Simulation summary

When CH₃F* → CH₃* + F* on Ir(100) is calculated with r2SCAN+rVV10//rev-vdW-DF2 (remark: the same calculation in rev-vdW-DF2 missed its lab check), the activation barrier from the adsorbed reactant is 1.37 eV and the energy of the transition state relative to the gas-phase reactant is 1.03 eV.
We ran r2SCAN+rVV10//rev-vdW-DF2 on the reaction CH3OH* → CH3O* + H* on Ru(0001) precovered with 5.9 C2H5 per nm² (1.02 nm² cell) (remark: the same calculation in rev-vdW-DF2 missed its lab check on clean surfaces' barriers) and found that its activation barrier from the adsorbed reactant is 0.84 eV, its reverse activation barrier from the separately adsorbed products is 1.27 eV and its energy of the transition state relative to the gas-phase reactant is 0.45 eV.
When the surface reaction Co(CH₃N(CH₂)CH₂CH₂N(CH₃)CH₃)Cl₂(ads) → CoCl₂(ads) + CH₃N(CH₂)CH₂CH₂N(CH₃)CH₃(ads) on CoSi₂(110), Co/Si-terminated is calculated with r2SCAN+rVV10//rev-vdW-DF2 (remark: the same calculation in rev-vdW-DF2 missed its lab check), the activation barrier from the adsorbed reactant is 0.56 eV.
When the reaction Ni(tmeda)Cl2* → NiCl2* + tmeda* on Ni(111) (tmeda: tetramethylethylenediamine) is calculated with r2SCAN+rVV10//rev-vdW-DF2 (remark: the same calculation in rev-vdW-DF2 missed its lab check; may be bound too weakly, as this method favours another spin; the barrier may be far too high, as the path may not begin at the reactant's lowest pose; it probably has a faster way to split; only an estimate, as no saddle converged), the activation barrier from the adsorbed reactant is 0.32 eV and the energy of the transition state relative to the gas-phase reactant is -2.06 eV.